Relaxed structures from a DFT study of interstitial H near the interface of HfO2 on GaN(0001)

They can include metastable forms and reference structures, such as a clean host or a free molecule. Learned potentials proposed many of the starting structures, and made any amorphous part.

A periodic cell (Ga75H5Hf36N75O73, charge -1), relaxed in r2SCAN:
264
Lattice="11.4785 0 0 -0.4415 11.47 0 0.3635 -0.1144 23.3649" pbc="T T T"
N 6.721 0.451 0.075
N 5.76 3.444 0.138
N 2.573 4.055 0.095
N 10.267 7.907 0.092
N 1.001 10.284 0.094
N 0.586 1.689 0.222
N 8.959 2.639 0.151
N 10.98 4.76 0.212
N 4.846 6.433 0.177
N 1.823 7.07 0.242
N 6.989 8.67 0.215
N 4.138 9.38 0.194
N 8.01 5.671 0.282
N 9.343 10.974 0.289
N 3.67 1.03 0.369
Ga 0.542 8.473 0.733
Ga 8.819 9.115 0.662
Ga 8.487 0.878 0.794
Ga 7.538 3.826 0.807
Ga 4.359 4.621 0.761
Ga 9.836 6.15 0.834
Ga 5.831 10.107 0.827
Ga 2.796 10.646 0.765
Ga 0.121 -0.005 0.931
Ga 5.399 1.676 0.859
Ga 2.257 2.272 0.9
Ga 10.743 2.959 0.87
Ga 1.246 5.28 0.852
Ga 6.62 6.899 0.94
Ga 3.55 7.666 0.947
N 0.506 8.438 2.725
N 8.882 9.18 2.695
N 8.467 0.794 2.756
N 5.381 1.578 2.799
N 2.276 2.306 2.841
N 10.675 3.043 2.833
N 7.572 3.855 2.776
N 4.434 4.618 2.756
N 1.354 5.353 2.803
N 9.773 6.146 2.792
N 5.814 10.015 2.788
N 2.724 10.71 2.756
N 0.068 -0.014 2.85
N 6.661 6.894 2.851
N 3.572 7.672 2.861
Ga 6.708 0.308 3.423
Ga 3.611 1.022 3.403
Ga 8.898 2.57 3.417
Ga 5.792 3.372 3.4
Ga 2.692 4.098 3.432
Ga 11.075 4.843 3.433
Ga 8.017 5.63 3.433
Ga 4.889 6.378 3.442
Ga 1.786 7.146 3.416
Ga 10.212 7.941 3.381
Ga 7.133 8.709 3.389
Ga 4.052 9.47 3.418
Ga 0.972 10.188 3.422
Ga 9.318 10.946 3.395
Ga 0.509 1.78 3.461
N 6.698 0.275 5.367
N 3.6 1.023 5.356
N 0.499 1.789 5.405
N 8.895 2.56 5.378
N 5.801 3.342 5.356
N 2.698 4.095 5.381
N 11.087 4.852 5.391
N 8.013 5.628 5.383
N 4.91 6.393 5.384
N 1.805 7.144 5.375
N 10.212 7.923 5.352
N 7.133 8.689 5.353
N 4.044 9.447 5.37
N 0.95 10.193 5.379
N 9.328 10.958 5.358
Ga 11.534 -0.002 6.003
Ga 8.462 0.77 6.003
Ga 5.366 1.544 5.972
Ga 2.274 2.297 5.991
Ga 10.658 3.071 6.032
Ga 7.572 3.84 5.996
Ga 4.468 4.606 5.987
Ga 1.371 5.363 6.023
Ga 9.78 6.144 6.014
Ga 6.684 6.912 5.998
Ga 3.574 7.666 5.997
Ga 0.487 8.415 6.022
Ga 8.892 9.183 6.02
Ga 5.811 9.955 5.993
Ga 2.715 10.713 5.998
N 5.368 1.527 7.915
N 2.276 2.291 7.934
N 7.581 3.834 7.946
N 4.472 4.604 7.919
N 5.804 9.945 7.941
N 2.707 10.706 7.942
N 11.536 0.007 7.958
N 8.463 0.754 7.952
N 10.665 3.071 8.001
N 1.377 5.351 7.983
N 9.784 6.136 7.97
N 6.687 6.912 7.954
N 3.569 7.659 7.951
N 0.482 8.401 7.978
N 8.896 9.178 7.979
Ga 5.792 3.32 8.516
Ga 6.689 0.254 8.567
Ga 3.603 1.021 8.555
Ga 0.528 1.782 8.601
Ga 8.887 2.533 8.579
Ga 2.722 4.068 8.56
Ga 11.088 4.87 8.645
Ga 8.016 5.633 8.577
Ga 4.91 6.387 8.553
Ga 1.813 7.135 8.617
Ga 7.126 8.698 8.631
Ga 4.04 9.441 8.577
Ga 0.936 10.193 8.572
Ga 9.344 10.955 8.628
Ga 10.199 7.903 8.67
N 5.783 3.32 10.432
N 6.692 0.257 10.509
N 3.62 1.006 10.49
N 8.874 2.511 10.546
N 2.757 4.035 10.495
N 8.011 5.629 10.521
N 4.903 6.388 10.487
N 4.032 9.446 10.522
N 0.928 10.185 10.503
N 0.558 1.793 10.572
N 11.088 4.866 10.634
N 1.804 7.107 10.591
N 10.193 7.889 10.633
N 7.11 8.72 10.586
N 9.356 10.956 10.578
Ga 7.526 3.835 11.012
Ga 5.391 1.557 11.104
Ga 10.656 3.05 11.083
Ga 4.506 4.604 11.114
Ga 6.677 6.907 11.097
Ga 3.591 7.662 11.128
Ga 2.686 10.702 11.099
Ga 11.563 -0.013 11.215
Ga 8.436 0.698 11.167
Ga 2.357 2.275 11.165
Ga 1.442 5.263 11.168
Ga 0.483 8.436 11.177
Ga 5.764 10.002 11.232
Ga 8.884 9.185 11.343
Ga 9.72 6.124 11.355
O 7.429 3.745 12.844
O 5.366 1.526 12.912
O 10.53 2.825 12.934
O 4.676 4.544 12.944
O 6.497 6.872 12.931
H 8.892 9.264 12.886
O 2.544 10.866 12.924
O 0.315 0.073 13.03
O 1.884 5.089 12.973
O 3.555 7.771 12.976
O 0.727 8.523 13.04
O 8.307 0.639 13.087
O 2.538 2.256 13.114
O 5.582 10.124 13.099
O 9.444 6.092 13.171
Hf 8.707 2.529 13.84
Hf 1.724 6.943 13.86
Hf 4.066 0.682 14.042
Hf 0.559 1.85 14.023
Hf 5.355 8.22 14.006
Hf 6.501 5.157 14.202
Hf 3.411 3.917 14.351
Hf 1.28 10.027 14.482
O 7.097 9.02 14.787
Hf 7.098 11.105 14.753
O 4.966 6.433 14.875
O 8.465 4.12 15.042
O 0.13 6.324 14.994
Hf 9.56 5.985 15.129
O 1.188 0.473 15.306
O 10.352 1.856 15.307
O 1.492 3.192 15.33
O 5.476 3.781 15.264
O 2.65 5.604 15.336
O 5.666 0.366 15.422
O 2.131 8.153 15.364
O 2.973 10.665 15.387
O 7.775 1.668 15.519
O 3.767 2.106 15.534
H 10.653 4.315 15.483
O 7.478 6.342 15.639
O 11.347 9.686 15.847
O 8.755 10.669 15.856
O 4.653 8.703 15.95
Hf 0.854 4.913 16.346
O 9.632 7.748 16.354
Hf 3.766 6.996 16.451
Hf 10.972 0.055 16.566
Hf 5.916 2.223 16.605
Hf 7.874 8.715 16.598
Hf 9.344 3.038 16.806
Hf 4.326 10.571 16.888
O 6.455 10.236 17.017
Hf 2.504 2.182 17.228
O 9.234 5.144 17.186
O 5.083 5.57 17.209
O 7.366 3.343 17.442
Hf 11.372 8.397 17.438
O 2.497 4.269 17.451
O 0.814 1.234 17.664
O 11.247 3.751 17.7
Hf 7.137 5.452 17.672
O 0.343 6.348 17.701
O 3.455 0.451 17.893
O 9.829 1.4 17.945
O 7.007 7.503 18.015
O 1.729 8.924 17.982
O 5.957 0.729 18.163
O 4.442 2.792 18.155
O 10.651 10.216 18.199
O 3.33 6.802 18.502
Hf 4.002 4.821 18.733
O 8.265 9.543 18.701
O 4.534 9.64 18.699
Hf 10.331 5.471 18.908
Hf 6.455 10.518 19.093
Hf 11.403 2.228 19.224
O 10.271 7.627 19.223
O 6.006 4.794 19.318
O 8.35 5.778 19.315
O 1.997 2.682 19.385
Hf 2.901 8.707 19.504
Hf 4.349 1.081 19.675
O 9.922 3.612 19.724
Hf 7.986 7.679 19.848
Hf 9.709 10.465 19.95
O 8.404 0.186 20.366
O 11.427 0.557 20.403
O 2.582 10.532 20.396
O 6.474 8.979 20.496
O 5.791 0.008 20.655
O 5.581 2.454 20.738
O 1.491 5.103 20.788
O 1.474 7.719 20.81
O 3.997 4.711 20.91
O 4.068 7.682 20.994
O 11.367 9.749 21.024
O 10.237 5.83 21.133
O 9.123 8.814 21.148
Hf 6.156 4.408 21.216
O 2.98 1.41 21.295
O 11.62 2.891 21.326
O 6.872 6.498 21.319
Hf 10.94 7.774 21.287
Hf 2.083 3.287 21.389
O 7.914 3.354 21.36
Hf 7.136 1.306 21.466
Hf 1.154 11.243 21.503
Hf 2.723 6.352 21.641
Hf 9.95 3.903 21.741
Hf 5.74 8.041 22.055
H 9.771 10.92 22.64
H 3.972 1.016 22.715
H 8.247 5.796 22.657

A periodic cell (Ga75H5Hf36N75O73, charge +1), relaxed in r2SCAN:
264
Lattice="11.4785 0 0 -0.4415 11.47 0 0.3635 -0.1144 23.3649" pbc="T T T"
N 8.908 2.607 0.028
N 5.764 3.425 0.048
N 6.719 0.432 0.073
N 0.575 1.627 0.113
N 2.548 4.017 0.115
N 10.945 4.738 0.117
N 4.862 6.413 0.135
N 10.26 7.879 0.089
N 0.989 10.274 0.112
N 1.835 7.051 0.191
N 7.006 8.646 0.209
N 4.155 9.362 0.198
N 3.646 1.01 0.305
N 7.996 5.656 0.262
N 9.325 10.945 0.305
Ga 4.356 4.597 0.73
Ga 0.547 8.454 0.724
Ga 8.827 9.088 0.711
Ga 8.477 0.859 0.791
Ga 5.38 1.656 0.828
Ga 10.692 2.929 0.77
Ga 7.537 3.808 0.767
Ga 1.226 5.283 0.815
Ga 9.817 6.121 0.822
Ga 5.838 10.096 0.842
Ga 2.789 10.621 0.752
Ga 2.233 2.234 0.885
Ga 3.543 7.637 0.934
Ga 6.629 6.869 0.959
Ga -0.342 11.421 0.956
N 8.451 0.774 2.746
N 7.555 3.826 2.738
N 4.422 4.59 2.719
N 0.496 8.409 2.715
N 8.869 9.149 2.712
N 2.718 10.688 2.742
N 5.357 1.557 2.766
N 2.25 2.272 2.814
N 10.653 3.013 2.755
N 1.329 5.331 2.769
N 9.755 6.112 2.775
N 3.559 7.639 2.845
N 5.809 9.988 2.79
N 6.646 6.868 2.855
N -0.391 11.438 2.854
Ga 6.688 0.291 3.417
Ga 3.594 0.997 3.401
Ga 8.881 2.549 3.403
Ga 5.776 3.345 3.386
Ga 2.673 4.073 3.404
Ga 11.057 4.808 3.411
Ga 7.999 5.595 3.432
Ga 4.87 6.345 3.441
Ga 1.771 7.117 3.415
Ga 10.204 7.907 3.382
Ga 7.119 8.681 3.412
Ga 4.04 9.44 3.412
Ga 0.964 10.162 3.415
Ga 9.296 10.924 3.401
Ga 0.481 1.766 3.45
N 5.776 3.317 5.34
N 10.188 7.892 5.349
N 6.673 0.252 5.36
N 3.579 1 5.354
N 0.472 1.769 5.391
N 8.867 2.536 5.366
N 2.676 4.07 5.361
N 11.062 4.822 5.375
N 7.981 5.595 5.382
N 4.885 6.357 5.381
N 1.784 7.115 5.378
N 7.108 8.656 5.37
N 4.022 9.414 5.362
N 0.928 10.167 5.369
N 9.302 10.931 5.356
Ga 11.51 -0.028 5.991
Ga 8.437 0.742 6.004
Ga 5.348 1.525 5.977
Ga 2.249 2.277 5.986
Ga 10.627 3.044 6.024
Ga 7.537 3.807 6.003
Ga 4.446 4.574 5.993
Ga 1.348 5.331 6.019
Ga 9.748 6.114 6.004
Ga 6.65 6.877 6.014
Ga 3.558 7.634 6.001
Ga 0.461 8.391 6.016
Ga 8.871 9.156 6.023
Ga 5.784 9.933 5.995
Ga 2.695 10.681 5.99
N 11.504 -0.021 7.946
N 5.355 1.51 7.921
N 2.247 2.27 7.936
N 4.447 4.568 7.933
N 5.772 9.921 7.943
N 2.684 10.667 7.936
N 8.437 0.717 7.958
N 10.625 3.039 7.993
N 7.53 3.796 7.963
N 1.342 5.323 7.998
N 9.73 6.11 7.966
N 6.635 6.875 7.979
N 3.554 7.624 7.963
N 0.441 8.385 7.979
N 8.869 9.154 7.986
Ga 3.589 0.988 8.526
Ga 6.662 0.223 8.581
Ga 0.492 1.747 8.584
Ga 8.846 2.498 8.574
Ga 5.745 3.291 8.583
Ga 2.708 4.043 8.58
Ga 11.028 4.841 8.616
Ga 7.964 5.592 8.582
Ga 4.862 6.334 8.61
Ga 1.786 7.131 8.586
Ga 7.095 8.672 8.618
Ga 4.018 9.409 8.589
Ga 0.909 10.182 8.565
Ga 9.323 10.928 8.643
Ga 10.158 7.872 8.666
N 3.615 0.975 10.443
N 6.67 0.21 10.529
N 8.833 2.471 10.542
N 5.722 3.286 10.529
N 2.729 4.033 10.534
N 7.926 5.577 10.536
N 0.905 10.187 10.505
N 0.511 1.75 10.556
N 10.995 4.846 10.621
N 4.832 6.319 10.579
N 1.766 7.127 10.562
N 7.088 8.69 10.567
N 4.012 9.406 10.551
N 9.345 10.927 10.618
N 10.144 7.852 10.656
Ga 7.49 3.767 11.044
Ga 1.356 5.287 11.003
Ga 5.354 1.49 11.148
Ga 2.33 2.232 11.089
Ga 10.614 3.011 11.05
Ga 6.614 6.904 11.074
Ga 0.438 8.438 11.125
Ga 2.68 10.7 11.088
Ga 8.407 0.666 11.182
Ga 3.546 7.639 11.152
Ga 11.551 -0.035 11.26
Ga 5.751 9.95 11.257
Ga 4.456 4.536 11.354
Ga 9.612 6.095 11.353
Ga 8.836 9.158 11.355
O 1.711 5.34 12.822
O 2.481 2.067 12.936
O 10.535 2.757 12.901
O 7.489 3.647 12.913
O 6.435 6.962 12.918
H 8.814 9.232 12.91
O 2.6 10.879 12.906
O 5.373 1.321 12.956
O 0.667 8.636 13.005
O 0.363 0.019 13.139
O 8.302 0.609 13.121
O 3.455 7.768 13.062
O 5.699 9.961 13.129
O 4.763 4.453 13.229
O 9.03 6.1 13.169
H 1.494 4.564 13.456
Hf 0.689 1.937 13.934
Hf 8.795 2.463 13.915
Hf 1.641 7.097 13.883
Hf 6.797 5.282 14.031
Hf 3.91 0.875 14.106
Hf 5.195 8.124 14.157
Hf 1.229 10.193 14.327
O 1.313 3.709 14.631
O 0.026 6.104 14.704
Hf 6.961 11.027 14.669
O 5.174 6.265 14.873
O 6.895 8.956 14.966
O 8.874 4.142 15.059
Hf 9.565 6.187 15.094
Hf 4.074 4.532 15.223
O 1.848 1.017 15.292
O 10.43 1.805 15.346
O 3.008 10.594 15.276
O 2.588 5.992 15.371
O 5.658 0.317 15.538
O 1.497 8.314 15.503
O 7.804 1.703 15.596
O 4.139 2.399 15.602
O 6.068 4.104 15.721
O 7.611 6.399 15.747
O -0.103 10.197 15.818
O 8.589 10.645 15.92
O 4.278 8.438 16.102
Hf 0.809 4.839 16.204
O 9.766 7.912 16.321
Hf 10.69 0.155 16.669
Hf 6.085 2.135 16.737
Hf 7.808 8.666 16.7
O 10.152 5.153 16.831
Hf 9.406 3.116 16.898
Hf 4.261 10.378 16.854
O 2.614 4.077 16.956
Hf 2.95 7.194 17.018
Hf 2.534 1.95 17.088
O 4.538 5.609 17.149
O 6.31 10.089 17.134
Hf 0.061 8.613 17.199
O 11.568 3.331 17.31
Hf 6.664 5.45 17.447
O 0.829 6.515 17.428
O 7.55 3.487 17.596
O 3.581 0.388 17.838
O 0.911 0.996 17.752
O 2.07 8.901 17.929
O 9.812 1.444 18.041
O 6.717 7.467 18.01
O 4.41 2.696 18.227
O 10.622 10.192 18.178
O 6.195 0.846 18.329
O 8.498 5.941 18.662
O 8.242 9.439 18.682
Hf 3.714 4.581 18.794
Hf 10.468 5.762 18.774
O 4.496 9.816 18.865
O 3.1 6.621 18.998
Hf 11.548 2.275 19.146
O 10.77 7.725 19.114
O 5.775 4.844 19.232
Hf 6.465 10.492 19.158
O 1.993 3.183 19.296
O 10.163 3.833 19.433
Hf 4.423 1.008 19.698
Hf 7.863 7.545 19.805
Hf 2.92 8.911 19.761
Hf 9.716 10.43 19.943
O 11.446 0.564 20.312
O 8.444 0.123 20.405
O 6.486 8.922 20.518
O 2.517 10.699 20.492
O 5.614 2.424 20.727
O 5.838 -0.008 20.768
O 3.85 4.643 20.949
O 1.486 7.929 20.924
O 1.264 5.249 20.994
O 9.994 5.961 20.957
O 9.125 8.669 20.965
O 2.882 1.576 21.118
O 4.083 7.85 21.064
O 11.573 2.868 21.228
O 7.963 3.446 21.182
Hf 6.118 4.353 21.151
O 6.863 6.403 21.203
O 11.236 9.844 21.224
Hf 10.952 7.804 21.299
Hf 7.205 1.305 21.492
Hf 2.034 3.403 21.475
Hf 2.71 6.428 21.543
Hf 1.473 -0.052 21.601
Hf 9.97 3.995 21.564
Hf 5.774 8.026 22.126
H 8.235 5.774 22.637
H 3.983 0.998 22.654
H 9.771 10.856 22.657

A periodic cell (Ga75H5Hf36N75O73, charge -1), relaxed in r2SCAN:
264
Lattice="11.4785 0 0 -0.4415 11.47 0 0.3635 -0.1144 23.3649" pbc="T T T"
N 6.73 0.419 0.082
N 8.93 2.596 0.083
N 5.761 3.405 0.094
N 2.566 3.994 0.138
N 4.885 6.391 0.137
N 10.269 7.865 0.086
N 0.996 10.259 0.123
N 0.578 1.6 0.166
N 10.969 4.73 0.174
N 1.854 7.038 0.164
N 7.012 8.628 0.206
N 4.169 9.351 0.2
N 3.659 0.992 0.327
N 8.009 5.636 0.272
N 9.334 10.931 0.312
Ga 4.362 4.584 0.737
Ga 0.56 8.433 0.697
Ga 8.836 9.07 0.693
Ga 2.8 10.602 0.746
Ga 8.487 0.845 0.797
Ga 5.389 1.639 0.839
Ga 10.719 2.916 0.803
Ga 7.534 3.791 0.78
Ga 1.252 5.279 0.808
Ga 9.832 6.117 0.829
Ga 5.844 10.076 0.83
Ga 2.246 2.217 0.896
Ga 3.56 7.624 0.903
Ga 6.634 6.855 0.953
Ga -0.333 11.394 0.975
N 4.431 4.583 2.732
N 0.507 8.398 2.706
N 8.878 9.141 2.706
N 2.727 10.678 2.744
N 8.46 0.765 2.754
N 5.368 1.546 2.78
N 2.261 2.262 2.828
N 10.666 3.004 2.783
N 7.564 3.819 2.753
N 1.346 5.327 2.772
N 9.763 6.108 2.785
N 3.571 7.631 2.829
N 5.821 9.979 2.788
N 6.656 6.86 2.853
N -0.384 11.423 2.872
Ga 6.698 0.28 3.418
Ga 3.603 0.986 3.402
Ga 8.89 2.541 3.406
Ga 5.782 3.338 3.388
Ga 2.682 4.066 3.406
Ga 11.072 4.806 3.406
Ga 8.008 5.59 3.432
Ga 4.878 6.341 3.433
Ga 1.786 7.113 3.405
Ga 10.216 7.903 3.374
Ga 7.129 8.672 3.402
Ga 4.05 9.429 3.4
Ga 0.976 10.147 3.41
Ga 9.302 10.913 3.403
Ga 0.495 1.753 3.457
N 5.782 3.314 5.342
N 10.199 7.894 5.343
N 6.683 0.248 5.362
N 3.587 0.996 5.354
N 0.484 1.765 5.394
N 8.876 2.532 5.368
N 2.685 4.068 5.363
N 11.074 4.823 5.371
N 7.989 5.594 5.382
N 4.892 6.356 5.374
N 1.795 7.117 5.37
N 7.117 8.653 5.361
N 4.031 9.412 5.355
N 0.939 10.166 5.363
N 9.31 10.929 5.356
Ga 8.447 0.739 6.006
Ga 5.354 1.522 5.974
Ga 2.259 2.275 5.989
Ga 10.639 3.044 6.018
Ga 7.545 3.805 6.002
Ga 4.453 4.575 5.993
Ga 1.359 5.332 6.015
Ga 9.759 6.115 5.996
Ga 6.655 6.876 6.008
Ga 3.569 7.633 5.996
Ga 0.472 8.394 6.011
Ga 8.878 9.155 6.02
Ga 5.792 9.928 5.991
Ga 2.704 10.679 5.991
Ga 11.079 11.439 5.988
N 11.513 -0.014 7.934
N 5.357 1.51 7.912
N 2.256 2.273 7.932
N 4.453 4.574 7.93
N 5.779 9.921 7.935
N 2.689 10.674 7.933
N 8.447 0.72 7.956
N 10.637 3.046 7.977
N 7.537 3.797 7.956
N 1.355 5.332 7.986
N 9.741 6.116 7.952
N 6.637 6.879 7.966
N 3.565 7.628 7.951
N 0.451 8.401 7.965
N 8.873 9.159 7.976
Ga 3.594 0.994 8.538
Ga 6.665 0.227 8.571
Ga 0.498 1.752 8.588
Ga 8.863 2.505 8.568
Ga 5.747 3.289 8.577
Ga 2.714 4.044 8.585
Ga 11.042 4.845 8.604
Ga 7.97 5.601 8.565
Ga 4.869 6.339 8.617
Ga 1.794 7.146 8.575
Ga 7.102 8.67 8.617
Ga 4.022 9.413 8.586
Ga 0.913 10.198 8.578
Ga 9.341 10.931 8.644
Ga 10.17 7.882 8.653
N 3.618 0.987 10.449
N 6.67 0.214 10.507
N 0.511 1.767 10.538
N 8.854 2.486 10.529
N 5.721 3.283 10.513
N 2.726 4.037 10.531
N 7.935 5.59 10.503
N 1.769 7.162 10.531
N 4.011 9.414 10.534
N 0.9 10.224 10.512
N 11.017 4.859 10.591
N 4.836 6.325 10.581
N 10.157 7.871 10.623
N 7.095 8.686 10.56
N 9.368 10.934 10.606
Ga 7.494 3.783 11.002
Ga 1.371 5.32 10.987
Ga 8.418 0.668 11.134
Ga 2.317 2.233 11.123
Ga 10.638 3.029 11.063
Ga 6.626 6.899 11.1
Ga 0.442 8.469 11.123
Ga 2.683 10.709 11.099
Ga 5.36 1.491 11.165
Ga 3.544 7.649 11.158
Ga 5.753 9.949 11.235
Ga 11.559 0.016 11.332
Ga 9.638 6.107 11.305
Ga 8.849 9.167 11.341
Ga 4.453 4.533 11.355
O 7.451 3.643 12.847
O 1.772 5.465 12.773
O 2.469 2.066 12.941
O 10.567 2.842 12.913
O 6.437 6.92 12.935
H 8.824 9.232 12.895
O 2.591 10.867 12.91
O 8.315 0.596 13.034
O 5.385 1.272 12.969
O 3.444 7.818 13.049
O 0.63 8.697 12.995
O 9.105 6.137 13.082
O 5.694 9.939 13.087
O 0.334 0.137 13.187
O 4.758 4.408 13.214
H 1.777 4.661 13.414
Hf 8.763 2.457 13.835
Hf 1.618 7.182 13.918
Hf 3.861 0.889 14.101
Hf 0.68 2.23 14.148
Hf 6.725 5.199 14.061
Hf 5.174 8.078 14.169
Hf 1.134 10.305 14.32
O 1.863 3.836 14.594
Hf 6.892 11.049 14.572
O 0.032 6.124 14.658
O 5.095 6.227 14.846
O 8.75 4.16 14.963
Hf 9.543 6.207 15.019
O 6.833 8.974 14.956
Hf 3.956 4.504 15.214
O 1.862 1.073 15.284
O 10.304 1.698 15.3
O 2.93 10.633 15.301
O 7.667 1.641 15.381
O 2.578 6.069 15.385
O 1.405 8.383 15.511
O 5.624 0.221 15.551
O 4.176 2.359 15.631
O 6.006 4.087 15.719
O 7.57 6.402 15.701
O -0.152 10.267 15.849
O 8.482 10.664 15.931
Hf 0.799 4.833 16.129
O 4.211 8.414 16.097
O 9.731 7.974 16.224
Hf 10.566 0.151 16.692
Hf 6.152 2.121 16.704
Hf 9.628 3.208 16.704
Hf 7.768 8.665 16.67
O 10.032 5.302 16.779
Hf 4.207 10.338 16.852
O 2.559 4.039 17.011
Hf 2.594 1.92 17.094
Hf 2.893 7.159 17.077
O 4.504 5.583 17.168
Hf 0.007 8.594 17.173
O 6.245 9.992 17.19
O 7.631 3.453 17.445
Hf 6.718 5.378 17.437
O 0.799 6.57 17.4
O 0.812 1.25 17.638
O 11.469 3.844 17.801
O 3.522 0.326 17.903
O 2.047 8.896 17.95
O 9.832 1.572 18.002
O 6.795 7.407 18.011
O 4.41 2.648 18.247
O 10.639 10.211 18.209
O 6.194 0.822 18.326
O 8.464 5.776 18.728
O 8.26 9.434 18.67
Hf 3.721 4.533 18.79
Hf 10.477 5.566 18.763
O 4.472 9.808 18.898
O 3.07 6.579 19.067
O 10.609 7.607 19.097
Hf 11.489 2.335 19.216
O 5.793 4.768 19.213
Hf 6.455 10.456 19.155
O 2.051 3.122 19.381
Hf 4.419 0.982 19.708
O 10.013 3.748 19.686
Hf 7.963 7.485 19.755
Hf 2.893 8.931 19.772
Hf 9.71 10.417 19.964
O 11.442 0.561 20.319
O 8.447 0.121 20.405
O 6.525 8.868 20.481
O 2.488 10.699 20.509
O 5.835 -0.038 20.779
O 5.596 2.402 20.751
O 1.448 7.912 20.892
O 3.865 4.649 20.963
O 1.237 5.229 21.006
O 9.946 5.942 21.043
O 9.119 8.677 20.994
Hf 6.117 4.341 21.141
O 4.07 7.884 21.091
O 2.902 1.534 21.205
O 6.875 6.38 21.18
O 11.24 9.824 21.227
O 11.607 2.852 21.32
O 7.916 3.401 21.281
Hf 10.923 7.759 21.263
Hf 7.194 1.287 21.488
Hf 2.058 3.381 21.473
Hf 2.698 6.415 21.472
Hf 1.45 -0.048 21.614
Hf 9.949 3.977 21.667
Hf 5.808 7.991 22.071
H 8.252 5.76 22.647
H 3.977 0.99 22.676
H 9.789 10.845 22.664
